According to r²SCAN+SOC, TaAl2 (#180) has a density of states within about 0.2 eV of the Fermi energy of 0.594 states/eV per atom. At the GGA-PBE level, SrGaSO2 (#123) (lattice parameters set to SrFeSO2 values) shows a density of states within about 0.2 eV of the Fermi energy of 0.949 states/eV per atom. At the GFN1-xTB (tight binding) level, tistarite (Ti2O3) ((10-10) plane strained biaxially by +2%) shows a density of states within about 0.2 eV of the Fermi energy of 1.900 states/eV per atom, an energy relative to the unstrained structure of 5.882 meV atom⁻¹ and an average in-plane stress (tensile positive) of 4.112 GPa. At the LDA level, Al3N2P (#156) shows a density of states within about 0.2 eV of the Fermi energy of 0.132 states/eV per atom. According to SCAN, PtPdAuIn (Pmm2) has a density of states within about 0.2 eV of the Fermi energy of 0.266 states/eV per atom and a mean carrier speed at the Fermi energy of 8.720 10⁵ m/s. According to LDA, AgAlO2 (#123) (lattice parameters set to AgGaO2 values) (remark: doubtful) has a density of states within about 0.2 eV of the Fermi energy of 0.198 states/eV per atom. At the GGA-PBEsol level, Hf3TiAl2C2 (#156) ((10-10) plane strained biaxially by -1.5%) shows a density of states within about 0.2 eV of the Fermi energy of 0.318 states/eV per atom, an energy relative to the unstrained structure of 7.648 meV atom⁻¹ and an average in-plane stress (tensile positive) of -5.136 GPa. At the PBE+D3(BJ) level, PtSe2 (#164) (lattice parameters set to PtS2 values) shows a density of states within about 0.2 eV of the Fermi energy of 0.269 states/eV per atom.